RPBE at r2SCAN's lattice predicts that B on C's site next to O on C's site in 3C-SiC in F-43m (3C polytype, charge +1, Cs symmetry) has a mean distance from B to 3 Si neighbours (for the defect's B) of 1.894 Å and a mean distance from O to 3 Si neighbours (for the defect's O) of 1.945 Å.